Computed values

When Al1 B2 N3 (space group Cm) (uniaxial strain ε = -3% along [100]) is calculated with HSE06+BSE, the index of refraction n at a wavelength of 589 nm accounting for electron-hole attraction is 2.340. We ran HSE06+BSE on Nb1 O10 P2 Sb1 (space group P4mm) and found that its index of refraction n at a wavelength of 589 nm accounting for electron-hole attraction is 1.952.